Calculated properties

At the GFN1-xTB (tight binding) level, a Pb substitutional on Si (PbSi) (site 1 of 8) in C1 Ge1 Si8 in R3m, no. 160 (1-in-32 replacement) shows a DOS near EF (about ±0.4 eV) of 0.189 states/eV per atom. At the r2SCAN+D3(BJ) level, TaWV2S8 in P-6m2 shows a DOS near EF (about ±0.4 eV) of 0.269 states/eV per atom, a spin polarization near EF of -33.96 % and a maximum site-projected spin moment of 0.978 μ_B.